Task: estimate the LDA result for cubic zinc-blende Zn0.67Mg0.33O with Zr substituted on 4.17% of the cation sites and 4.17% of the cation sites left vacant for charge compensation (zero stress, one Zn28Mg16Zr2O48 special quasirandom structure (SQS)) (remark: the same calculation in HSE06 missed its lab check).
Answer: theoretical energy gap (counting any defect levels) 1.3 eV

Task: estimate the rev-vdW-DF2 result for the reaction BH3* + F* → BH2* + HF* on Mo(321) precovered with 10.8 F per nm² (1.11 nm² cell) (remark: this method missed its lab check on clean surfaces' barriers; the layer rearranges into a higher form than its reference, and a lower one may exist).
Answer: E_a relative to separately adsorbed reactants 1.24 eV

Q: What does HSE06 on r²SCAN+rVV10 geometries give for wurtzite AlN with Sr on 12.5% of the cation sites and Si on 12.5% of the cation sites (stress-free, one quasi-random Al36Sr6Si6N48 cell) (remark: this method missed its lab check)?
A: The theoretical energy gap (counting any defect levels) is 3.2 eV.

Q: What does r²SCAN give for oxygen interstitial (O_i) in amorphous In-Ga oxide with In:Ga = 3:1 (site whose relaxed q = 0 state is a peroxy group, bonds in Å: first O to Ga 2.07, In 2.25 and In 2.61, second O to In 2.05 and 2.19) (remark: a learned potential made the glass; not checked against measurements, and a related check on crystals missed; a single hole may be bound too weakly; one site in one model; includes a lasting rearrangement of the glass; a lower form of another sort isn't counted)?
A: The (-1/-2) charge transition level below the CBM is 0.80 eV and the (-1/-2) charge transition level above the VBM is 0.46 eV.

Task: estimate the rev-vdW-DF2 result for the van der Waals bilayer of monolayer H-WTe2 on polar monolayer CuInP2S6 (√3×√3 on 1×1 cells, rotated by 30°, the polar layer strained to fit, as the polar layer's dipole switches from away from H-WTe2 to toward it) (remark: not checked against measurements; sensitive to the choice of valence shells).
Answer: ΔE/A -1.36 meV Å⁻²

Task: estimate the harmonic transition-state theory on r²SCAN+rVV10//rev-vdW-DF2 result for the reaction Al(C2H5)3* → Al(C2H5)2* + C2H5* on Al-terminated Al3Ta(110) precovered with 7.2 CH3 per nm² (1.4 nm² cell) (remark: the same calculation in rev-vdW-DF2 missed its lab check on clean surfaces' barriers; the layer has a lower arrangement that the search missed; only an estimate, as no saddle converged; may be too fast, as any rise to the separated fragments isn't counted).
Answer: log10 of the probability of reaction per impinging gas molecule at 300 °C, provided the layer does not block it -15.7

Q: What does r²SCAN+rVV10 give for one HF molecule in SiO2 (amorphous, ordinary density, from bond switching) (at one cell's bottleneck, in a ring of 8 Si and 8 O atoms, centred 2.02 Å from the nearest atom of the undisturbed glass, closest contact H to O 1.50 Å, at the transition state) (remark: the glass is a bond-switching model)?
A: The highest harmonic frequency from the guest-only partial Hessian is 3440 cm^-1, the 2nd highest harmonic frequency from the guest-only partial Hessian is 890 cm^-1, the ω_harm of the guest (3rd highest mode, fixed host) is 670 cm^-1, the 4th highest harmonic vibrational wavenumber of the guest in the rigid glass is 340 cm^-1 and the 5th highest harmonic vibrational wavenumber of the guest in the rigid glass is 150 cm^-1.

Q: What does rev-vdW-DF2 give for the cleavage reaction H2O2(a) → 2 OH(a) on the CO-covered Rh(111) facet (9.9 CO per square nanometre) (cell cross-section 1.01 nm^2) (remark: this method missed its lab check on clean surfaces' barriers)?
A: The activation energy (E_a) relative to the adsorbed reactant state is 0.15 eV and the activation barrier for the back reaction starting from separately adsorbed products is 2.31 eV.

Task: estimate the HSE06-D3(BJ)//r²SCAN+rVV10 result for the reaction O-H* + TaCl5 → O-TaCl4* + HCl (first ligand exchange) on hydroxylated m-ZrO2(001) surface with 7.5 nm⁻² of bridging OH (slab area 1.07 nm² per cell) (remark: not checked against measurements).
Answer: energy of adsorption of the unreacted species (exothermic taken as negative) -2.63 eV, net energy change from isolated reactants to isolated products -1.10 eV, E(separated products) − E(separated reactants) at the best site found -2.31 eV, energy change on going from infinitely separated reactants to surface-bound products, before any desorb -1.48 eV and energy cost of releasing the product molecule from the surface into the gas phase 0.38 eV

Task: estimate the ωB97M-V/SMD//B3LYP-D4 result for the third intermediate in the aqueous cleavage of the Si-N bond of Si(NH2)F2-N(SiH3)2 (a cluster model of silicon nitride) by two HF (3 further explicit waters, etchant at 1 mol/L, its parts already together, associative path; at this point: adduct).
Answer: Si-N WBO (bond to leaving group) 0.47, q_IAO(central Si) 1.94 e and IAO charge on the leaving N -1.08 e

Task: estimate the LAK with a full core hole on r²SCAN geometries result for an O atom (neighbours In at 2.09 Å (which has 6 O), In at 2.13 Å (6 O), In at 2.28 Å (6 O), Zn at 2.32 Å (4 O)) in amorphous In-Ga-Zn oxide (In:Ga:Zn = 2:1:3) (defect-free, quenched sample 6, 1 eV broadening, energy scale calibrated to ZnO's measured peak) (remark: such values missed their lab check; a learned potential made the glass).
Answer: O K-edge XANES onset energy at σ = 0.25 Mb 531.35 eV, center of mass of the O K-edge XAS spectrum between 528 and 548 eV 537.98 eV, photon energy of the 1st of 2 absorption maxima at the oxygen K edge 533.2 eV and energy of the 2nd of 2 peaks in the O K-edge XANES 537.9 eV

Q: What does r²SCAN give for an Al-for-Y substitution paired with a N-for-O substitution in bixbyite Y2O3 (most favourable atomic arrangement for each defect charge) (remark: not checked against measurements)?
A: The lowest principal value of the elastic dipole tensor for q = -1, E_F = E_VBM (positive = expansive) is -11.2 eV, the intermediate principal value of the force dipole tensor (elastic dipole, positive for dilation of the crystal) in the -1 charge state, E_F at the valence band top is -9.7 eV and the largest elastic dipole eigenvalue at charge -1, Fermi energy at the valence-band maximum (positive if the lattice expands) is -6.6 eV.

Q: What does r²SCAN on HSE06 geometries give for Nb on Hf's site next to Sr on Hf's site in monoclinic HfO2 (P21/c) (charge -2, spin 1/2, about C1 symmetry, nucleus: O with 1 Nb at 2.04 Å and 2 Hf at 2.06 to 2.12 Å, 2.04 Å from the atom with the most spin) (remark: in a test radical the isotropic part was over 25% off the all-electron value)?
A: The a_iso(¹⁷O) is -0.82 MHz and the anisotropic part b of the ¹⁷O hyperfine interaction (A∥ = a_iso + 2b) is -3.56 MHz.

Q: What does GGA-PBEsol give for the band of the wag of SiH2 bonded to C and Ge (mixed with the rock of CH3 bonded to Si; Si-C stretch of CH3 bonded to Si; one mode per cell) at the reacting site after the step SiH3CH3(g) → SiH2CH3* + H* (at the two atoms of one dimer (bare Si and bare Ge)) on bare Si(001) slab with the (2×1) reconstruction (supercell cross-section 2.4 nm²) (remark: the product may have lower forms)?
A: The harmonic vibrational frequency is 636 cm^-1.

Q: What does r²SCAN give for an Y-for-Zr substitution in zircon (ZrSiO4) (charge state -1)?
A: The O Bader charge averaged over 4 atoms located 2.2 Å from the center of the defect is -1.51 e, the O Bader charge averaged over 4 atoms located 2.4 Å from the center of the defect is -1.51 e, the Si Bader charge averaged over 2 atoms located 3.0 Å from the center of the defect is 3.19 e, the Zr Bader charge averaged over 4 atoms located 3.6 Å from the center of the defect is 2.75 e and the q_Bader(Si) for one atom 3.7 Å from the defect center is 3.18 e.

Q: What does LAK on r²SCAN geometries give for an H atom (neighbours Zn at 1.85 Å (which has 4 O), In at 2.02 Å (5 O), Zn at 2.10 Å (4 O); nearest O at 2.47 and 2.49 Å) at an O vacancy with one H 2.6 Å away (charge -1; as H on metal; the missing O was bonded to 1 In, 1 Ga and 2 Zn; the metals nearest to the vacant site are Ga at 1.6 Å, In at 1.7 Å, Zn at 2.2 Å, Zn at 2.3 Å and Zn at 3.6 Å) in amorphous indium gallium zinc oxide with an atomic ratio of In:Ga:Zn = 2:1:1 (remark: such values missed their lab check, which had only other elements; a learned potential made the glass; metals trap two of the electrons, and in HSE06 such forms are almost never as stable as charge +1)?
A: The ²H NMR quadrupolar coupling parameter C_Q is 0.030 MHz and the asymmetry parameter η of the electric field gradient tensor is 0.37.

Task: estimate the HSE06 on r²SCAN geometries result for an O atom (bonded to 1 Ga and 2 Zn; 3.12 Å from the defect) (the higher in coupling of 2 such) at interstitial H (charge -1; as H on metal; nearest metals Zn at 1.7 Å, Zn at 1.7 Å, Zn at 3.1 Å, Zn at 3.1 Å and Zn at 3.3 Å) in amorphous In-Ga-Zn oxide (In:Ga:Zn = 1:3:6) (remark: such values missed their lab check; a learned potential made the glass; usually not the lowest form at this charge).
Answer: ¹⁷O NMR quadrupolar coupling parameter C_Q 5.12 MHz

Task: estimate the r²SCAN+rVV10 + harmonic transition-state theory on rescaled r²SCAN geometries and vibrations result for diffusion of interstitial B in MoSi2 (No. 139) (along the slowest direction, in the (001) plane) (remark: not checked against measurements; most of the impurity would be trapped at vacancies, so a measured diffusivity would be lower).
Answer: base-10 logarithm of the diffusivity D (m²/s) at 100 °C -42.8, base-10 logarithm of the diffusivity D (m²/s) at 400 °C -26.4, base-10 logarithm of the diffusivity D (m²/s) at 800 °C -18.8, effective activation energy of diffusivity, −k_B d(ln D)/d(1/T), at 400 °C 2.73 eV and common logarithm of the diffusion frequency factor D₀ in m²/s at 400 °C -5.9

Task: estimate the rev-vdW-DF2 + harmonic transition-state theory result for outward H diffusion at RuAl(110) (Al/Ru termination) (1.3 H/nm², most stable site at depth 2.15–4.3 Å → most stable subsurface site at depth ≤ 2.15 Å, no tunneling correction) (remark: not checked against measurements).
Answer: log₁₀(k/s⁻¹) at 200 °C 11.1, log₁₀(k/s⁻¹) at 300 °C 11.5 and log₁₀(k/s⁻¹) at 400 °C 11.8

Q: What does PBEsol on HSE06 geometries give for B on Ga's site next to interstitial H in zinc-blende GaAs (F-43m) (charge 0, spin 1/2, about C3v symmetry, nucleus: Ga with 4 As at 2.44 to 2.46 Å, 5.95 Å from the atom with the most spin, mean of 3 alike) (remark: the isotropic part lacks core polarization)?
A: The ⁶⁹Ga isotropic hyperfine coupling is 53.8 MHz and the b(⁶⁹Ga) (axial hf term, A∥ = a + 2b) is 3.79 MHz.

Q: What does r²SCAN+rVV10 give for the reaction Mn* + 2 Cl* + CH3SH(g) → Mn vacancy + MnCl(SCH3)(g) + HCl(g) at a top Mn atom (originally bonded to 5 Cl) on MnCl2 (10-14) (1.58 nm^2 surface supercell) (remark: this method missed its lab check on which materials etch)?
A: The overall reaction energy per removed atom is 3.54 eV.

Task: estimate the HSE06 on r²SCAN geometries result for InAlP2 (P-4m2) with S replacing 6.25% of the P atoms, i.e. 1.4×10²¹ S atoms per cm³ (periodically doped ordered alloy, neutral impurities, r2SCAN cell parameters from before doping, excluding SOC) (remark: not checked against measurements).
Answer: root-mean-square matrix element for electron scattering by dopants, multiplied by the cell volume, at wavevector transfer 1.11 Å⁻¹ and 0.14 eV from the band edge 64 eV Å³

Q: What does optB88-vdW//rev-vdW-DF2 give for SiHI2 on Ni/Si-terminated NiSi(111) with 1.9 dmap nm⁻² preadsorbed (1.54 nm² cell, dmap: 1-dimethylamino-2-propoxide) (remark: the same calculation in rev-vdW-DF2 missed its lab check on clean surfaces; an adsorbed state may be short-lived; the layer has a lower arrangement that the search missed; the clean surface's cell may differ in width)?
A: The change in adsorbate binding energy from the clean surface (positive = weakened, negative = strengthened) is -0.11 eV.

Task: estimate the HSE06 on r²SCAN geometries result for an H atom (neighbours Ga at 1.77 Å (which has 4 O), In at 1.88 Å (5 O); nearest O at 2.42 and 2.50 Å; H at 2.00 Å) at an O vacancy holding two H (charge 0; as two H on metals; the missing O was bonded to 1 In and 2 Ga; nearest metals Ga at 2.0 Å, Ga at 2.1 Å, In at 2.4 Å, In at 2.9 Å and Ga at 3.6 Å) in amorphous In-Ga oxide (In:Ga = 2:1) (remark: such values missed their lab check, which had only other elements; a learned potential made the glass).
Answer: ²H NMR quadrupolar coupling parameter C_Q 0.049 MHz and asymmetry parameter η of the electric field gradient tensor 0.55

Task: estimate the HSE result for Ge_2O≡Ge dangling bond near the Ge(001)/Al2O3 interface (0.9 Å into the Ge from interface 1, the upper (001) face of Ge against Al2O3, total charge -1, reaction: Ge-H + H in a bond of the channel → bare Ge + H2) (remark: one path at one site in one model; the reactants have a lower arrangement; not checked against measurements).
Answer: ΔE‡ (forward) 0.57 eV and E_FS − E_IS -1.03 eV

Q: What does HSE give for Mg on Al's site next to a vacancy of Al in wurtzite AlN (P63mc) (charge -1, spin 3/2, about Cs symmetry)?
A: The total aluminum spin population is 0.02 electrons, the total magnesium spin population is 0.00 electrons and the total nitrogen spin population is 2.98 electrons.

Task: estimate the r²SCAN ΔSCF on HSE06 geometries result for a Si atom (bonded to 3 O at 1.62 to 1.65 Å and 1 Si at 2.56 Å; 1.3 Å from the defect's centre; 1.7 Å into the amorphous SiO2 from the interface) at an O vacancy (charge 0; 2.2 Å into the amorphous SiO2 from the interface) in a stack of SiO2/strained-Si0.75Ge0.25(001) (in-plane lattice constant of Si) (remark: atoms' shifts narrowly missed their lab check; one small model of the interface; the alloy is an ordered stand-in; the frozen core made Si's shifts 12% too large in test molecules; includes this model's interface dipole).
Answer: ΔE_B(Si 2p) with respect to the mean E_B inside the Si0.75Ge0.25 without the defect 3.25 eV

Q: What does r²SCAN give for an O atom (bonded to 4 Zn; 3.59 Å from the defect) at interstitial H (charge +1; as a hydroxyl; nearest metals Zn at 2.4 Å, Zn at 2.4 Å, Zn at 2.5 Å, Zn at 2.6 Å and Zn at 2.7 Å) in amorphous indium zinc oxide with an atomic In:Zn ratio of 1:5 (remark: such values missed their lab check; a learned potential made the glass; includes a lasting rearrangement of the glass; the sign means little, as η is near 1)?
A: The ¹⁷O NMR quadrupolar coupling parameter C_Q is -1.63 MHz and the asymmetry parameter η of the electric field gradient tensor is 0.90.

Task: estimate the LC-ωPBE-D3(BJ)/SMD//B3LYP-D4 result for Si–N bond rupture upon HF attack on the silicon nitride model compound SiF3-N(SiH3)2 in aqueous media (4 added explicit waters, c(etchant) = 1 mol/L, along the associative path) (remark: this method missed its lab check; rough, as its top isn't a saddle; ωB97M-V's Si-N barriers are far below those from measured etch rates).
Answer: Gibbs free energy of activation ΔG‡ at 25 °C for the greatest climb from the reactants or any previously reached minimum 36.0 kJ/mol and log10 of the Eyring rate constant per bond (s⁻¹) at 25 °C and 1 M etchant 6.5

Task: estimate the r²SCAN result for a Ga atom (neighbours O at 1.84, 1.86 and 1.86 Å; H at 1.66 Å; nearest metal Zn at 2.73 Å; 1.66 Å from the defect) at an O vacancy holding one H (charge +1; as H on metal; the missing O was bonded to 3 Ga; nearest metals Ga at 1.8 Å, Ga at 1.9 Å, Ga at 2.9 Å, Ga at 3.5 Å and Zn at 3.5 Å) in amorphous gallium zinc oxide with an atomic Ga:Zn ratio of 2:1 (remark: not checked against measurements; a learned potential made the glass; without the cell's charged background, about 0.2 eV higher per unit of positive charge; with the core hole its sign may differ).
Answer: initial-state Ga 1s binding energy relative to the average for gallium in the defect-free film 0.43 eV and initial-state Ga 1s core-level binding energy shift relative to the same atom in the defect-free structure 0.57 eV

Task: estimate the r²SCAN+rVV10 result for the reaction Se-Se + CH3OH → Se-OCH3 + H-Se of one molecule with one Se-Se bond in GeSe2 in the amorphous state (mean value for 3 representative bonds) (remark: barely checked against measurements; a learned potential made the glass; probably about 0.2 eV too low, to judge by coupled cluster on molecules; at some sites it includes a lasting rearrangement of the glass).
Answer: transition-state energy relative to the gas-phase molecule and pristine glass 1.96 eV

Q: What does HSE06 at r²SCAN's lattice give for O on P's site next to O on P's site in zinc-blende InP (F-43m) (charge 0, C2v symmetry, local vibrational mode: the 2nd highest of 5, shared by the defect's O and O)?
A: The vibrational wavenumber in the harmonic approximation using a cell with 64 sites and a single k point is 397 cm^-1.